{"formula": "SrCaHgP2", "sg": "Cmc2_1", "case": "yttrium replacing strontium, 1 in 6", "xc": "MACE-MPA-0 (machine-learned potential)", "substitution energy [eV]": 0.16}